The reaction O-H* + InMe3 → O-InMe2* + CH4 (first ligand exchange) on SiO2(101) surface (α-cristobalite) bearing 4.9 OH/nm² as single silanols (1.63 nm² supercell) was studied in transition-state theory on r2SCAN+rVV10 (remark: this method missed its lab check on barriers), where its base-10 logarithm of the per-site rate (s⁻¹, per free site) of barrier crossing from the gas at 1 Torr and 100 °C equals 4.4, its base-10 logarithm of the per-site rate (s⁻¹, per free site) of barrier crossing from the gas at 1 Torr and 200 °C equals 3.4, its base-10 logarithm of the per-site rate (s⁻¹, per free site) of barrier crossing from the gas at 1 Torr and 300 °C equals 2.8, its base-10 logarithm of the per-site rate (s⁻¹, per free site) of barrier crossing from the gas at 1 Torr and 400 °C equals 2.4, its log₁₀ of the first-order rate constant for reaction from the adsorbed state, in s⁻¹, at 100 °C equals 5.9 and its log₁₀ of the first-order rate constant for reaction from the adsorbed state, in s⁻¹, at 200 °C equals 7.2.